Computed values

Within HSE06, MgHfNiZn(110) surface in F-43m, #216 (t_film = 6.7 Å) is found to have a near-Fermi-level density of states (DOS, window half-width ≈ 0.2 eV) of 0.536 states/eV per atom.
Within PBEsol, a (010) film of Pd5Ag (about 12 Å thick) is found to have a near-Fermi-level density of states (DOS, window half-width ≈ 0.2 eV) of 1.489 states/eV per atom.
Within HSEsol, Ba2SeTe(100) surface in Pmmn, #59 (t_film = 11.9 Å) (remark: doubtful: it includes the strain energy of another functional's geometry) is found to have a specific surface energy of 0.63 J m-2.
HgSb2Se2Cl2 in C2/m, #12 was studied in HSE06, where its electron effective mass m* equals 0.24 m_0.
Mg4ZrAg5(101) surface in P4/mmm, #123 (t_film = 12.4 Å) was studied in PBEsol (remark: doubtful), where its near-Fermi-level density of states (DOS, window half-width ≈ 0.2 eV) equals 0.463 states/eV per atom.
Within r2SCAN+D3(BJ), an As substitutional on Se (next to 3 Hf) in Hf2PtS4Se2 in P3m1, #156 (7.14% As substitution) is found to have a cell parameter a of 3.641 Å, a unit-cell parameter c of 17.22 Å and a ΔV/V (per-atom volumes) of -0.777 %.
An Au substitutional on Ga in HfCuGaAl in Pmmm, #47 (1/8 substitution) was studied in PBEsol, where its energy of substitution equals 0.34 eV.
Within r2SCAN+SOC, In2CuAu3Sn3(11-20) surface in P3m1, #156 (t_film = 6.9 Å) is found to have a workfunction of 4.40 eV.
Within r2SCAN, YNi3Zn2 in Cmmm, #65 is found to have a cell parameter a of 5.042 Å, a length of lattice vector b of 8.488 Å and a unit-cell parameter c of 4.020 Å.
Y3Co2Ni in P4/mmm, #123 was studied in r2SCAN+rVV10, where its near-Fermi-level density of states (DOS, window half-width ≈ 0.2 eV) equals 0.406 states/eV per atom, its near-E_F spin polarization equals 32.32 % and its largest atomic spin magnetic moment equals 1.319 μB.
Within HSE06, Nb5Te in Cmmm, #65 (remark: doubtful: it includes the strain energy of another functional's geometry) is found to have an E_form of -0.16 eV per atom.
Within PBEsol, ScGaO3(001) surface in C2/c, #15 (t_film = 7.9 Å) is found to have a theoretical lowest direct band-gap energy E_dir of 3.211 eV.
Within r2SCAN, AgTeI in C2/m, #12 is found to have a volume of 33.0 Å³ per atom.
Within vdW-DF, YGaN2(11-20) surface in P3m1, #156 (t_film = 5.3 Å) (remark: doubtful: it includes the strain energy of another functional's geometry) is found to have a specific surface energy of 1.06 J m-2.
TiRhPtZn(100) surface in I-4m2, #119 (t_film = 4.0 Å) was studied in HISS, where its theoretical band-gap energy equals 0.00 eV.
Ba4HfRu3O12 in R-3m, #166 was studied in r2SCAN, where its near-Fermi-level density of states (DOS, window half-width ≈ 0.4 eV) equals 0.301 states/eV per atom, its near-E_F spin polarization equals -57.23 % and its largest atomic spin magnetic moment equals 1.174 μB.
Ni substituting for Pt (site 1 of 3) in Pt3Si in C2/m (1 in 24) was studied in GAM, where its near-Fermi-level density of states (DOS, window half-width ≈ 0.4 eV) equals 0.369 states/eV per atom.
An ultrathin sheet of ScSe2 in P-1, #2 (2-layer) was studied in SCAN+rVV10, where its theoretical lowest direct band-gap energy E_dir equals 2.000 eV.
Within rMS-RPBEl, the (11-20) surface of Y3PdAg2 in P-3m1 (10.0 Å film) is found to have a workfunction of 3.04 eV.
SnPt3S8 in P-3m1, #164 was studied in LDA, where its directional harmonic mean hole mass ⟨1/m_h*⟩⁻¹ equals 0.836 m_0.
Nb4Se7S in P3m1 was studied in rVV10, where its near-Fermi-level density of states (DOS, window half-width ≈ 0.4 eV) equals 0.580 states/eV per atom and its alloy formation enthalpy from the P-3m1 parent compounds NbSe2 and NbS2 equals 0.540 meV atom⁻¹.
Ba6RhSb2 in P31m, #157 was studied in HSE06, where its near-Fermi-level density of states (DOS, window half-width ≈ 0.4 eV) equals 0.696 states/eV per atom.
K2HgCl4(010) surface in C2/m, #12 (t_film = 4.2 Å) was studied in WC, where its theoretical band-gap energy equals 3.47 eV.
Within PET-OMAD-S (machine-learned potential), TaV3Pt12 in Fmm2, #42 is found to have an E_form of -0.55 eV per atom.
Within PBEsol, AgCu(110) surface in P4/mmm, #123 (t_film = 6.1 Å) is found to have a specific surface energy of 1.36 J m-2.
An As substitutional on S (site 2 of 2) in a sheet of Mo2S2SeTe (12.5% As substitution) was studied in r2SCAN (remark: doubtful), where its E_vac − E_CBM equals 4.99 eV.
Within HSEsol, CaLaNiCu(010) surface in Amm2, #38 (t_film = 5.9 Å) is found to have a theoretical band-gap energy of 0.00 eV.
CuBiSeTe in R-3m, #166 was studied in r2SCAN+D3(BJ), where its volume equals 26.6 Å³ per atom.
TaWSi4 in P4/mmm, #123 was studied in r2SCAN+SOC, where its theoretical band-gap energy equals 0.00 eV.
Within r2SCAN, a neutral Cu-on-Mg antisite (site 2 of 3) in Mg3PdCu in Cmcm (30-atom cell) is found to have a near-Fermi-level density of states (DOS, window half-width ≈ 0.4 eV) of 0.321 states/eV per atom.
Within HSE06, CdHgTe2(11-20) surface in P3m1, #156 (t_film = 4.6 Å) is found to have a theoretical lowest direct band-gap energy E_dir of 2.602 eV.
The (100) surface of Fe2PdAl2B2 in Cmmm (4.3 Å film) was studied in r2SCAN, where its near-Fermi-level density of states (DOS, window half-width ≈ 0.2 eV) equals 0.487 states/eV per atom, its near-E_F spin polarization equals -12.48 % and its largest atomic spin magnetic moment equals 2.243 μB.